Computed values

r2SCAN meta-GGA gives Cu₅Cr₂O₁₀ in P1̄ a volume of 12.0 Å³ per atom. r2SCAN meta-GGA gives Ca₃Pd₄As₄ in Immm a volume of 20.1 Å³ per atom.